HSE06 run on 4H-decorated Si vacancy near the Si3N4/Si(001) interface, z = 1.2 Å into Si, with z = 0 at interface 1 (remark: one site in one model; includes a wider rearrangement of the stack; its rebonding leaves an atom further out short of a bond; not checked against measurements) finished: E_bind(4 H) referenced to free atoms, positive for binding, q = 0 for both initial and final states = 11.31 eV, energy to remove 4 H atoms to the free-atom limit, Fermi level at the top of the Si valence band = 11.31 eV
RPBE//r2SCAN+rVV10 run on hydroxylated α-cristobalite SiO2(101) (single silanols, 4.9 OH/nm²), reaction O-AlCl(OH)* + H2O → O-Al(OH)2* + HCl (co-reactant's ligand exchange; following O-H* + AlCl3 → O-AlCl2* + HCl and then O-AlCl2* + H2O → O-AlCl(OH)* + HCl; the grafted Al is bonded to one O and one OH of the surface), A_cell = 1.63 nm² (remark: r2SCAN+rVV10 missed its lab check on barriers; a higher saddle may lie on the way) finished: energy barrier relative to the adsorbed reactants = 0.88 eV, TS energy relative to isolated reactants = 0.40 eV, reverse barrier, transition-state energy minus that of an intermediate = 0.58 eV, overall Ea (max. rise from any state to a later state, incl. desorption) = 0.88 eV
r2SCAN run on MgO, silver dopant on a magnesium site, total spin moment of 2 μB in the +1 charge state and 1 μB in the 0 charge state (remark: such values missed their lab check) finished: Franck–Condon shift dFC in charge state +1, from the geometry of charge state 0 = 0.98 eV, Huang-Rhys parameter for charge state +1, from the relaxed geometry of charge state 0 = 14, effective mode energy in charge state +1, one-dimensional +1/0 configuration coordinate = 58 meV, Franck–Condon shift dFC in charge state 0, from the geometry of charge state +1 = 1.09 eV, Huang-Rhys parameter for charge state 0, from the relaxed geometry of charge state +1 = 16, effective mode energy in charge state 0, one-dimensional +1/0 configuration coordinate = 61 meV
rev-vdW-DF2 run on Mg substituting for Al at the coincidence interface of Al-terminated θ-CuAl2(001) with two sheets of graphene, one solute atom per 1.08 nm², matched at 3:20 surface cells, rotated by 15°, graphene strained by 3.5% and -0.4% (remark: the same calculation in r2SCAN missed its lab check; an idealized interface, with no sites tried inside the graphene) finished: Rice-Wang strengthening energy per solute atom (positive = strengthening, negative = embrittling), solute remaining on the CuAl2 surface = 0.01 eV